DFT results

[optB88-vdW//rev-vdW-DF2] Ru(PF2)2(PF3)* → Ru(PF2)(PF3)* + PF2* on Ru(0001) (remark: the same calculation in rev-vdW-DF2 missed its lab check; a ligand is bound by another atom than usual): barrier height from the adsorbed reactant to the transition state = 0.80 eV
[r2SCAN+rVV10 with HSE06 band edges] 2H-tungsten(IV) selenide in No. 194, tantalum at the tungsten position (Ta_W) (remark: a further charge may be stable; this method missed its lab check): highest thermodynamically stable charge state = 0.00 e, lowest stable charge state q = -1 e
[r2SCAN+rVV10] slab model of the orthorhombic Pca21 Hf0.5Zr0.5O2 (010) surface (free-standing, 6 cation layers), c is the polar axis, cation planes alternate between Hf and Zr, 2×1 surface unit cell, nothing adsorbed (remark: not checked against measurements): average Bader charge per cation in cation layer 1 from each surface, both sides averaged = 2.58 e, average Bader charge per cation in cation layer 2 from each surface, both sides averaged = 2.66 e, average Bader charge per cation in cation layer 3 from each surface, both sides averaged = 2.66 e
[transition-state theory on r2SCAN+rVV10] bare W(110), (cyclopentadienyl)tris(dimethylamido)hafnium adsorbed on a full inhibitor layer of trimethoxy(propyl)silane (bound by Si(nPr)(OMe)3 → SiC5H13O2* + CH2O* + ½ H2; 2.0 per nm²), 1.48 nm² cell (remark: not checked against measurements; with estimated vibrations): Arrhenius activation energy of molecular desorption at 250 °C = 0.81 eV, base-10 logarithm of the Arrhenius A factor for non-dissociative desorption in s⁻¹ at 250 °C = 19.1, log10 of the rate constant for non-dissociative desorption in s⁻¹ at 150 °C = 9.5, log10 of the rate constant for non-dissociative desorption in s⁻¹ at 250 °C = 11.4, log10 of the rate constant for non-dissociative desorption in s⁻¹ at 350 °C = 12.6
[transition-state theory on ωB97M-V//r2SCAN+rVV10] OH-terminated amorphous Ta2O5 (4.7 OH nm⁻²), reaction O-H* + MoOCl4 → O-MoCl4(OH)*, at a gas pressure of 10 Pa, in a 1.27 nm² simulation cell (remark: r2SCAN+rVV10 missed its lab check on sticking probabilities; includes a surface proton's move; one patch of a glass that a learned potential made; the slab has a lower form; with estimated vibrations): log10(k/s⁻¹) from the adsorbed state at 250 °C = 3.1
[ωB97M-V//r2SCAN+rVV10] InMe2Cl adsorbed on hydroxylated α-Al2O3(0001), with 15.3 bridging OH per nm², molecular adsorption, coverage 0.73 nm⁻² (remark: not checked against measurements; counts from the monomer, though the vapour can be largely dimers): electronic adsorption energy ΔE_ads, exothermic negative = -1.71 eV
[harmonic transition-state theory on RPBE//rev-vdW-DF2] C2H4* dissociation to CH2CH* + H* on CH3C/Rh(111) with 6.0 CH3C species/nm², cell cross-section 1.01 nm^2 (remark: any barrier to entering the layer is left out): log₁₀ of the reaction probability per gas-surface collision at 300 °C, without blocking by the layer = -12.1
[transition-state theory on rev-vdW-DF2//r2SCAN+rVV10] bare (110) face of molybdenum, tetrakis(dimethylamido)hafnium adsorbed on a full inhibitor layer of aniline (bound by aniline → C6H6N* + ½ H2; 2.6 per nm²), simulation cell cross-section 1.54 nm² (remark: not checked against measurements; with estimated vibrations): Arrhenius activation energy of molecular desorption at 250 °C = 0.64 eV, log10 of the rate constant for non-dissociative desorption in s⁻¹ at 150 °C = 11.4, log10 of the rate constant for non-dissociative desorption in s⁻¹ at 250 °C = 12.9
[r2SCAN ΔSCF] low-density non-crystalline InGaZnO4 (mass density 5.53 g/cm³), Ga atom (neighbours O at 1.83, 1.83 and 1.86 Å; H at 1.67 Å; nearest metal In at 3.02 Å; 1.67 Å from the defect) at an O vacancy holding one H (charge +1; as H on metal; the missing O was bonded to 2 In, 1 Ga and 1 Zn; nearest metals Ga at 1.7 Å, Zn at 2.0 Å, In at 2.6 Å, In at 2.9 Å and Ga at 3.2 Å) (remark: not checked against measurements; a learned potential made the glass; without the cell's charged background, about 0.2 eV higher per unit of positive charge): E_B(Ga 2p) − ⟨E_B(Ga 2p, defect-free film)⟩ = 0.62 eV
[transition-state theory on rev-vdW-DF2//r2SCAN+rVV10] a-Si3N4 slab terminated by NH2 (4.3 nm⁻²) and NH (4.3 nm⁻²), bis(cyclopentadienyl)dimethylhafnium adsorbed on a full inhibitor layer of acetylacetone (enol) (bound by Hacac + NH2* → C5H7O2* + NH3; 3.4 per nm²), less one molecule per cell,, at a gas pressure of 10 Pa, in a 1.16 nm² simulation cell (remark: not checked against measurements; one patch of a glass that a learned potential made; the slab has a lower form; with estimated vibrations): log10 of the fractional coverage of physisorbed or chemisorbed intact molecules in equilibrium with the gas at 250 °C, not counting reactions = -8.0
[PBE0-D3(BJ)] gas-phase reaction TiF3(OH) → TiF3 + OH (remark: not checked against measurements): enthalpy of bond dissociation at 298 K = 433.9 kJ mol⁻¹, reaction entropy at 298 K and 1 bar = 139 J/(mol K)
[rev-vdW-DF2] Ti(C2H5)CpCl2 adsorbed on Al-terminated γ-TiAl(110): minimum Ti-Ti bond length between adsorbate and surface = 2.68 angstrom, shortest adsorbate-to-substrate Ti–Al bond distance = 2.74 angstrom, shortest adsorbate-to-substrate C–Al bond distance = 2.17 angstrom, shortest adsorbate-to-substrate Cl–Al bond distance = 2.39 angstrom, r_max(Ti–C), adsorbate-internal bonds = 2.66 angstrom, d(Ti–H) in the adsorbate = 2.10 angstrom
[r2SCAN on HSE06 geometries] diamond cubic Si in Fd-3m, Mn on Si's site, charge -2, spin 5/2, about Td symmetry, nucleus: Mn with 4 Si at 2.43 to 2.44 Å, part of the defect and with the most spin (remark: not checked against measurements): nuclear quadrupole coupling constant of ⁵⁵Mn = 0.00 MHz
[RPBE] pseudomorphic Os on Hf(0001) (remark: the same calculation in r2SCAN+rVV10 missed its lab check on wetting; the slab's magnetism may be an artefact): wetting energy per atom for monolayer 1 (relative to unstrained bulk metal, negative if wetting is favorable) = 0.55 eV, ΔE per atom for adding monolayer 2 from unstrained bulk metal = 1.85 eV, ΔE per atom for adding monolayer 3 from unstrained bulk metal = 0.96 eV, change in surface energy on adding the first monolayer, relative to the bulk metal = 0.97 J/m^2, binding energy per atom of the first monolayer relative to free atoms (positive = bound) = 7.05 eV, first-monolayer subsurface energy relative to the surface overlayer, per atom (negative if burial is favoured) = -0.53 eV
[PBEsol + Boltzmann transport with a constant mean free path] Ga2LuPd in No. 63, r2SCAN-optimized geometry with lattice parameters a < c < b (remark: not checked against measurements): three-axis average of the transverse orbital MR at a field-mean free path product of 100 T nm = 1.0 %, three-axis average of the transverse orbital MR at a field-mean free path product of 1000 T nm = 28 %, orbital magnetoresistance with field parallel to current (average of three axes, B times mean free path = 100 T nm) = 0.43 %, orbital magnetoresistance with field parallel to current (average of three axes, B times mean free path = 1000 T nm) = 12 %
[PBEsol ΔSCF on r2SCAN+rVV10 geometries] hydroxylated α-cristobalite SiO2(101) (single silanols, 4.9 OH/nm²), C atom (in C7H11Ru; bonded to 3 H and C; one of 2 alike) of the adsorbed product of the step O-H* + Ru(EtCp)(dmpd) → O-Ru(dmpd)* + EtCpH (dmpd = 2,4-dimethylpentadienyl), surface coverage 0.61 nm⁻² (remark: its lab check passed, but had no case like this; the product may have lower forms): C 1s BE (vs. E_vac of the adsorbate-free surface, one-point calibration to experiment) = 290.44 eV
[PBEsol + a Boltzmann size-effect model] PtCu3 in Pm-3m, averaged over orientations, single crystal with fully diffuse surfaces (remark: not checked against measurements; its bulk resistivity comes from a calculation that missed its lab check): electrical resistivity as a 5 nm thin film at 295 K = 11.2 μΩ·cm, electrical resistivity as a 10 nm thin film at 295 K = 7.60 μΩ·cm, electrical resistivity as a 20 nm thin film at 295 K = 5.55 μΩ·cm, electrical resistivity as a 50 nm thin film at 295 K = 4.20 μΩ·cm
[r2SCAN+rVV10] EtSH adsorbed on fluorinated anatase TiO2(101), with 5.2 terminal F and 5.2 bridging F per nm², molecular adsorption, coverage 0.86 nm⁻² (remark: the gap nearly closes, so it's sensitive to the cell and method): distortion energy of the surface on adsorption = 0.03 eV, deformation energy of the adsorbate = 0.03 eV, interaction energy between the distorted adsorbate and distorted surface = -0.42 eV, change in nonlocal dispersion energy on adsorption = -0.21 eV
[r²SCAN] amorphous In-Zn-O with In:Zn = 2:1, O atom (bonded to 3 In and 1 Zn; 2.14 Å from the defect) at interstitial H (charge +1; as a hydroxyl; nearest metals Zn at 2.7 Å, In at 2.7 Å, In at 2.9 Å, Zn at 3.0 Å and In at 3.2 Å) (remark: not checked against measurements; a learned potential made the glass; without the cell's charged background, about 0.2 eV higher per unit of positive charge; with the core hole its sign may differ): O 1s BE shift (initial state only) vs. mean O BE of the defect-free film = -0.38 eV, initial-state contribution to the O 1s binding energy shift, referenced to the same atom with no defect present = -0.18 eV
[a mean-field microkinetic model on r2SCAN+rVV10//rev-vdW-DF2 (worse than guessing on published processes)] thermal ALD of CuAl2 on Al-terminated θ-CuAl2(001) from [Cu(Me-amd)]2, then Al(CH3)3, doses: 10 Pa for 2 s then 100 Pa for 10 s, with 5 s purges, Me-amd: N,N'-dimethylacetamidinate (remark: this model missed its lab check; growth from the precursor alone may be false; the precursor already loosens a ligand as it lands; the model has no sink for the precursor's carbon, so any that stays limits growth; saturation is unsure, as dense layers rebuild the surface; no growth of CuAl2, with solid AlN favoured; that may be false, as this functional puts deposition too far uphill): net growth per cycle (GPC) of Al at 100 °C = 0.00 atoms/nm², net growth per cycle (GPC) of Cu at 100 °C = 0.00 atoms/nm²
[transition-state theory on optB88-vdW//r2SCAN+rVV10] bare (111) face of copper, reaction C4H9S* → C4H8 + SH* at a full inhibitor layer of butanethiol (bound by BuSH → C4H9S* + ½ H2; 6.1 per nm²), simulation cell cross-section 1.48 nm² (remark: r2SCAN+rVV10 missed its lab check on layers' densities and losses; a higher saddle may lie on the way; its electronic state is in doubt; with estimated vibrations): log10 of the site-normalised net rate (s⁻¹) at 150 °C, parallel reactions not considered = -10.8, log10 of the site-normalised net rate (s⁻¹) at 250 °C, parallel reactions not considered = -6.3, log10 of the site-normalised net rate (s⁻¹) at 350 °C, parallel reactions not considered = -3.2, log10 of the site-normalised net rate (s⁻¹) at 450 °C, parallel reactions not considered = -0.9
[scalar-relativistic r2SCAN] isolated neutral Br–Kr atom pair, different orbitals for different spins, lowest state found: 2M_S at R = 1.3 Å = 1, 2M_S at R = 1.4 Å = 1, 2M_S at R = 1.5 Å = 1, 2M_S at R = 1.6 Å = 1, 2M_S at R = 1.8 Å = 1, 2M_S at R = 2 Å = 1
[harmonic transition-state theory on rev-vdW-DF2] MoO(HCl)NCl3* → MoONCl3* + HCl* on the Mo/N-terminated β-Mo2N(001) surface (remark: this method missed its lab check on barriers; a lower minimum than the products' lies just after the saddle; only an estimate, as no saddle converged): log10 of the reverse rate coefficient in s⁻¹ per surface site at 300 °C, for unit coverages of the reacting species = 9.2
[harmonic transition-state theory on optB88-vdW//rev-vdW-DF2] the reaction CNC(CH3)NC* → CNC(CH2)NC* + H* on Co(0001) (remark: the same calculation in rev-vdW-DF2 missed its lab check on barriers): base-10 logarithm of the forward reaction rate constant in s⁻¹ at 200 °C = -3.3, base-10 logarithm of the forward reaction rate constant in s⁻¹ at 300 °C = -0.7, base-10 logarithm of the forward reaction rate constant in s⁻¹ at 400 °C = 1.1, log10 of the reverse rate coefficient in s⁻¹ per surface site at 300 °C, for unit coverages of the reacting species = 4.3
[r2SCAN + T-matrix and Boltzmann transport] monoclinic hafnium(IV) oxide in No. 14, lithium at the hafnium position (Li_Hf), defects of charge -3 at 1×10²⁰ cm⁻³, no scattering by free electrons or holes, mean over crystal directions (remark: this method missed its lab check on dopants that give free carriers; the defect's scattering is probably a little low; the host's anharmonic force constants fit less well than usual; rough, as an atom is too loosely held to be harmonic): lattice thermal conductivity (T = 300 K, boundary mean free path Λ_b = 20 nm) = 4.32 W/(m K), lattice thermal conductivity (T = 300 K, boundary mean free path Λ_b = 100 nm) = 6.13 W/(m K), lattice thermal conductivity (T = 300 K, boundary mean free path Λ_b = 1000 nm) = 8.24 W/(m K)
[rev-vdW-DF2//r2SCAN+rVV10] HfF4(s) in C2/c, etch reaction HfF4(s) + CF3COOH(g) → HfF3(CF3COO)(g) + HF(g) (remark: only r2SCAN+rVV10 has a lab check's verdict): overall reaction energy per atom removed = 2.29 eV
[CCSD(T)//PBE0-D3(BJ)] the gas-phase reaction TiF4(thf) → TiF4 + THF, thf: tetrahydrofuran (remark: not checked against measurements): enthalpy of bond dissociation at 298 K = 78.9 kJ mol⁻¹
[r2SCAN+rVV10] amorphous Si2N2O, reaction Si-N + HF → Si-F + H-N of one molecule with one Si-N bond, at one 1.75 Å bond picked for a low transition state, with the attacked Si bonded to 4 N, and the leaving N to 3 Si at angles of 115° and 154° to the bond (remark: a learned potential made the glass; the attacked bond doesn't fully break): zero-point energy (ZPE) contribution to the transition state energy, referenced to the isolated molecule and the empty glass = 0.03 eV, zero-point contribution to the energy of reaction (referenced to the isolated molecule and pristine glass) = 0.13 eV
[RPBE on r2SCAN+rVV10 geometries] w-AlN(0001) capacitor with SrO-terminated SrIrO3(001) electrodes under short-circuit boundary conditions, abrupt single-domain model, 8 cation planes across the film, cubic perovskite SrIrO3 lattice-matched to the film by strain (remark: the same calculation in r2SCAN+rVV10 missed its lab check; an electrode reconstructed; carriers spilled into the film in r2SCAN+rVV10, so barriers and fields reflect a pinned band edge, not the interface; includes any change in the interface's bonding): change in electron Schottky barrier height on polarization reversal (P away from minus toward the electrode) = 2.83 eV
[rev-vdW-DF2] N in place of one Ni atom 2.1 Å below the Al/Ni-terminated NiAl(110) surface, N relaxes off the site (remark: metastable, as the impurity lies lower away from the site): height of the nitrogen atom over the uppermost atoms of the pristine surface = -2.14 angstrom, distance of N from the ideal lattice position = 1.23 angstrom, minimum N–Ni interatomic distance = 1.95 angstrom, minimum N–Al interatomic distance = 1.95 angstrom, partial charge on N from Bader analysis = -2.12 e, Δr_max (host atoms) = 0.29 angstrom
[PBEsol on HSE06 geometries] zinc-blende InP in F-43m, interstitial In, charge +2, spin 1/2, about Td symmetry, nucleus: P with 5 In at 2.62 to 2.69 Å, 2.62 Å from the atom with the most spin, mean of 4 alike (remark: the isotropic part lacks core polarization; in a test radical the isotropic part was over 25% off the all-electron value): isotropic hfcc a(³¹P) = 148 MHz, axial hyperfine parameter b of phosphorus-31 (with A∥ = a + 2b) = 10.2 MHz
[r²SCAN] wurtzite GaN containing 66.7 at.% scandium relative to total cations, fully relaxed, one Sc32Ga16N48 SQS, uniform switching through the layered hexagonal (P6_3/mmc) structure: half the switched polarization along c = 42.2 μC/cm²